| compound | space group | theory | result |
|---|---|---|---|
| MgS2Zn | P-4m2, no. 115 | DFT (LDA) | lowest optical phonon at the zone centre (negative if imaginary) 101.8 cm⁻¹; mean electronic relative permittivity 5.122; long-wavelength refractive index (mean over directions) 2.263; birefringence (extraordinary less ordinary index) -0.033 |
| Ga2In2NSb3 | R3m, no. 160 | PET-OMAD-S (machine-learned potential) | lowest optical phonon at the zone centre (negative if imaginary) -93.02 cm⁻¹ |